Computed values

optB88-vdW//rev-vdW-DF2 predicts that the reaction Ti(N(CH3)2)Cp(NH)* → Ti(N(CH3)2)(Cp)* + NH* on N/Ti-terminated TiN(100) (remark: the same calculation in rev-vdW-DF2 missed its lab check) has an E_TS − E_IS, with the adsorbed reactant as initial state of 2.42 eV. r2SCAN+rVV10//rev-vdW-DF2 gives the reaction Ta((CH3)3CNH)(NH2)* → Ta((CH3)3CN)(NH2)* + H* on N-terminated ε-TaN(10-11) (remark: the same calculation in rev-vdW-DF2 missed its lab check; the barrier may be too low, as DFT didn't follow the whole path) an E_TS − E_IS, with the adsorbed reactant as initial state of 0.70 eV. RPBE//rev-vdW-DF2 gives the dissociation of adsorbed Ta(CO)4 into adsorbed Ta(CO)3 and CO on the Al-terminated Al3Ta(110) surface an E_TS − E_IS, with the adsorbed reactant as initial state of 0.38 eV. r2SCAN+rVV10//rev-vdW-DF2 gives the reaction Ru(CH2CHCHCH2)(PhEt)* → Ru(CH2CHCHCH)(PhEt)* + H* on Ru(0001) precovered with 10.1 H per nm² (1.59 nm² cell, PhEt: ethylbenzene) (remark: the same calculation in rev-vdW-DF2 missed its lab check on clean surfaces' barriers; the barrier may be far too high, as the path may not begin at the reactant's lowest pose; the search may have missed a lower arrangement of the layer) an E_TS − E_IS, with the adsorbed reactant as initial state of 1.05 eV, an E_TS relative to the gas-phase reactant of -2.24 eV and a ΔE_TS relative to the clean surface (gas-phase reference for both) of 1.24 eV. optB88-vdW//rev-vdW-DF2 gives splitting of chemisorbed CH2CHC into adsorbed CHCHC and a hydrogen adatom on Si-terminated TaSi2(10-12) (remark: the same calculation in rev-vdW-DF2 missed its lab check; the surface itself rearranges) an E_TS − E_IS, with the adsorbed reactant as initial state of 0.66 eV. rev-vdW-DF2 predicts that the reaction CH2CHCHC* → CHCHCHC* + H* on Al/Rh-terminated RhAl(110) (remark: this method missed its lab check) has an E_TS − E_IS, with the adsorbed reactant as initial state of 0.76 eV. rev-vdW-DF2 predicts that CCCCC* formation from the C5* ring on Mo(110) (ring-C5: a ring of bare carbon atoms) (remark: this method missed its lab check) has an E_TS − E_IS, with the adsorbed reactant as initial state of 0.36 eV. rev-vdW-DF2 predicts that the reaction N(CH3)2* → CH3NCH2* + H* on Si-terminated TiSi(210) (axes b < c < a) (remark: this method missed its lab check) has an E_TS − E_IS, with the adsorbed reactant as initial state of 0.96 eV. rev-vdW-DF2 gives the reaction cyclo[CCH(O)CH2CH2CCHCHCH]* → CCHCHCHCCH2CH2CHO* on Rh(111) (remark: this method missed its lab check) an E_TS − E_IS, with the adsorbed reactant as initial state of 0.78 eV. r2SCAN+rVV10//rev-vdW-DF2 predicts that the reaction SiH3N(CH3)2* → SiH2N(CH3)2* + H* on Ni/Si-terminated NiSi(111) (remark: the same calculation in rev-vdW-DF2 missed its lab check; the saddle has no imaginary mode on a rigid slab; it probably has a faster way to split; the saddle is mainly another motion than the bond's breaking) has an E_TS − E_IS, with the adsorbed reactant as initial state of 0.06 eV and an E_TS relative to the gas-phase reactant of -1.33 eV. r2SCAN+rVV10//rev-vdW-DF2 gives the splitting of adsorbed CH2CHCHC into adsorbed CHCHCHC and one hydrogen adatom on the silicon-terminated (10-11) plane of hexagonal MoSi2 (remark: the same calculation in rev-vdW-DF2 missed its lab check; the barrier may be too low, as DFT didn't follow the whole path) an E_TS − E_IS, with the adsorbed reactant as initial state of 0.95 eV. rev-vdW-DF2 gives splitting of chemisorbed OSiO into adsorbed SiO and an oxygen adatom on Al-terminated Al3Ti(110) (remark: this method missed its lab check; the surface itself rearranges) an E_TS − E_IS, with the adsorbed reactant as initial state of 0.37 eV.